Computed values

formula  space group  theory  crystal density [g/cm3]  cohesive energy of the solid [eV atom⁻¹]  Fermi-level density of states [per eV per atom]
MoTiN2  P63/mmc, hexagonal  r²SCAN  7.33  6.01  0.69